First-principles data

A-type lanthanum sesquioxide, yttrium-on-lanthanum substitution, defect charge +1, electron spin 1/2, point symmetry ~C1; DD-PBE0 on HSE06 geometries; net spin on all the La atoms: -0.01 electrons; net spin on all the O atoms: 1.02 electrons; net spin on all the Y atoms: 0.00 electrons